{"compound": "Ba6PS2I3", "space_group": "C2/m", "method": "DFT-HSE06", "computed VBM–CBM gap [eV]": 0.00}
{"compound": "monoclinic RbNaRuO3", "space_group": "C2/c", "method": "DFT-HSE06", "computed VBM–CBM gap [eV]": 2.27}
{"compound": "ZnMnGe2O6", "space_group": "C2/c", "method": "DFT-HSE06", "computed VBM–CBM gap [eV]": 2.71}
{"compound": "tetragonal Th2RuPt3Si4", "space_group": "P-4m2", "method": "DFT-HSE06", "computed VBM–CBM gap [eV]": 0.00}